Calculated properties

AlN, Hf_Al–O_N pair, charge -1, spin 1/2, about Cs symmetry, nucleus: N with 4 Al at 1.88 to 1.92 Å, 3.53 Å from the atom with the most spin, mean of 2 alike; r2SCAN on HSE06 geometries (remark: in a test radical the isotropic part was over 25% off the all-electron value); ¹⁴N isotropic hyperfine coupling constant 16.1 MHz; ¹⁴N anisotropic hyperfine constant b (A∥ = a + 2b) 1.17 MHz
GaN, Li_Ga–Hᵢ pair, charge 0, spin 1/2, about Cs symmetry, nucleus: N with 4 Ga at 1.94 to 1.96 Å, 3.0 Å from the atom with the most spin, mean of 2 alike; PBEsol on HSE06 geometries; ¹⁴N isotropic hyperfine coupling constant 2.27 MHz; ¹⁴N anisotropic hyperfine constant b (A∥ = a + 2b) 2.73 MHz; ¹⁴N nuclear quadrupole coupling constant 0.23 MHz; Voronoi spin population of the atom 0.052 electrons
β-Si₃N₄ (space group P6₃/m, hexagonal), P_Si–Ti_Si pair, charge 0, spin 1/2, about C1 symmetry, nucleus: N with 3 Si at 1.74 to 1.76 Å, 3.16 Å from the atom with the most spin; HSE06 hybrid DFT; ¹⁴N isotropic hyperfine coupling constant 5.25 MHz; ¹⁴N anisotropic hyperfine constant b (A∥ = a + 2b) 0.57 MHz; ¹⁴N nuclear quadrupole coupling constant -2.36 MHz; EFG asymmetry parameter η 0.21; Voronoi spin population of the atom 0.015 electrons; s-projected spin magnetization within the atom's PAW sphere 0.002 electrons
BN (space group F-43m), C on N's site next to C on N's site, charge +1, spin 1/2, about C2v symmetry, nucleus: N with 4 B at 1.51 to 1.59 Å, 2.74 Å from the atom with the most spin, mean of 4 alike; HSE06 hybrid DFT; ¹⁴N isotropic hyperfine coupling constant 1.36 MHz; ¹⁴N anisotropic hyperfine constant b (A∥ = a + 2b) 1.41 MHz; ¹⁴N nuclear quadrupole coupling constant 0.42 MHz; EFG asymmetry parameter η 0.88; Voronoi spin population of the atom 0.020 electrons; s-projected spin magnetization within the atom's PAW sphere 0.001 electrons